PuAl2Ge (P4/mmm, tetragonal) | r²SCAN | magnetic moment per atom 0.00 Bohr magnetons per atom
chalcopyrite LiInTe2 (I-42d, tetragonal) | HSE06 | magnetic moment per atom 0.00 Bohr magnetons per atom